4H-SiC [P63mc], interstitial C next to interstitial C, net spin 1 μB at charge +1 and 0 μB at charge 0 by HSE06 (remark: such energies were too low in their lab check) -> vertical emission energy for radiative capture of an electron by the defect in charge state +1 1.90 eV, vertical optical transition energy for electron ionization at q = 0 2.86 eV, vertical PL energy, valence band hole captured by the defect at q = 0 0.28 eV, vertical optical ionization energy, hole to the valence band, initial charge state +1 1.24 eV